RbCuO2 (Cmcm) by r²SCAN → modulus of rigidity 16.1 GPa, Young modulus 42.3 GPa, Poisson's ratio 0.31, crystallographic density D_x 3.87 g cm⁻³, bulk modulus (K) 29.0 GPa, universal elastic anisotropy (A_U) 5.1
Cu2MgO3 (Pmmn) by r²SCAN → C44 38.0 GPa, C55 66.0 GPa, C66 99.9 GPa
Zr5CuSn3 (P6_3/mcm) by r²SCAN → plasma frequency ω_p 2.57 eV, v_F,rms 2.62 ×10⁵ m/s, ρλ 21.0 ×10⁻¹⁶ Ω m², min. plasma freq. 1.83 eV, max. plasma freq. 3.62 eV, figure of merit ρλ along the optimal transport axis 11.1 ×10⁻¹⁶ Ω m²
WFeP (Pnma) by r²SCAN → calculated energy gap including spin-orbit interaction 0.00 eV
PtC8H12S4 (P-1) by r²SCAN+rVV10 → modulus of rigidity 5.3 GPa, Young modulus 13.9 GPa, Poisson's ratio 0.31, crystallographic density D_x 2.57 g cm⁻³, bulk modulus (K) 11.5 GPa, universal elastic anisotropy (A_U) 7.0
HgSiF6 (R-3) by r²SCAN → mean atoms-in-molecules (AIM) basin volume for Hg 17.8 Å3, mean atoms-in-molecules (AIM) basin volume for Si 2.3 Å3, mean atoms-in-molecules (AIM) basin volume for F 13.3 Å3
RhPd5 (P4/mmm) by r²SCAN → magnetic moment at the Rh site 1.32 μB
Na2YMnO4 (C2/c) by r²SCAN+U → net spin moment 0.00 Bohr magnetons per atom